Q: What does PET-OMat-S (machine-learned potential) give for monoclinic MgZn3O4 in No. 6 (Pm order with 42% unlike pairs)?
A: The total energy with respect to the Pm configuration with 38% unlike-atom pairs is -0.545 meV per atom.

Q: What does GGA-PBEsol give for Ga3AlN4 in Pm (Pm order with 42% unlike pairs)?
A: The total energy with respect to the Pm configuration with 38% unlike-atom pairs is 0.133 meV per atom.